Calculated properties

Within optB86b-vdW, AlO(OH) (aluminium oxide hydroxide) [R3m] is found to have a mass density of 3.13 g/cc. Measurements on AlO(OH) (diaspore, Pnma) find a density of 3.4 g/cm³.